MACE-MPA-0 (machine-learned potential) gives SnO<sub>2</sub> in P6<sub>2</sub>22 a ΔE<sub>f</sub> of -1.44 eV/atom. In the lab, SnO2 (rutile, P42/mnm) shows a formation enthalpy of -138.8 kcal/mol.